First-principles data

r²SCAN gives MgZn4S4Se (R3m) (remark: without LO-TO splitting) a highest-frequency Γ mode without LO–TO splitting of 392 cm⁻¹.
HSE06 predicts that Rb2TaSCl5 (I4mm) (remark: without LO-TO splitting) has a highest-frequency Γ mode without LO–TO splitting of 482 cm⁻¹.
r²SCAN predicts that Cd4SbAsBr2 (I-4) (remark: without LO-TO splitting) has a highest-frequency Γ mode without LO–TO splitting of 232 cm⁻¹.
r²SCAN predicts that Ag2HgGeSe2Te2 (Fmm2) (+3% uniaxial strain along [100]) (remark: without LO-TO splitting) has a highest-frequency Γ mode without LO–TO splitting of 240 cm⁻¹.
PBEsol predicts that CsSrCO3F (P-6m2) (-0.75% biaxial strain in the (11-20) plane) (remark: without LO-TO splitting) has a highest-frequency Γ mode without LO–TO splitting of 1439 cm⁻¹.
PBEsol predicts that chalcopyrite MgSiP2 (+1% uniaxial strain along [110]) (remark: without LO-TO splitting) has a highest-frequency Γ mode without LO–TO splitting of 480 cm⁻¹.
r2SCAN+D3(BJ) gives TiPtSe3Te (P3m1) (remark: without LO-TO splitting) a highest-frequency Γ mode without LO–TO splitting of 286 cm⁻¹.
r²SCAN gives Zr5Zn (P-62m) (remark: without LO-TO splitting) a highest-frequency Γ mode without LO–TO splitting of 198 cm⁻¹.
PBEsol gives Rb2NaZrOF5 (I4mm) (remark: without LO-TO splitting) a highest-frequency Γ mode without LO–TO splitting of 768 cm⁻¹.
r²SCAN predicts that Ga3AlN3As (Cm) (remark: without LO-TO splitting) has a highest-frequency Γ mode without LO–TO splitting of 635 cm⁻¹.
PET-MAD-S 1.6 (machine-learned potential) gives NaIn2ClBr2 (I4/mmm) (remark: without LO-TO splitting) a highest-frequency Γ mode without LO–TO splitting of 231 cm⁻¹.
PBEsol predicts that CoPt3O6 (Cmmm) (remark: not the ground state; without LO-TO splitting) has a highest-frequency Γ mode without LO–TO splitting of 726 cm⁻¹.